Ca1 Mn1 Se2 (space group I41/amd)
functional: PBE
heat of formation: -1.2 eV per atom

Ni2 Pd1 Pt1 (space group I4/mmm)
functional: EAM (force field)
remark: without LO-TO splitting
maximum zone-center phonon frequency (no LO-TO splitting): 258 cm^-1